DFT results

Calculations on BiCaO3 in R3, No. 146 with r²SCAN yield an average QTAIM atomic volume of Ca of 12.2 Å^3, an average QTAIM atomic volume of Bi of 15.8 Å^3 and an average QTAIM atomic volume of O of 15.6 Å^3. Calculations on Li5GeP3 in P21/c with HSE yield a calculated bandgap energy of 1.52 eV.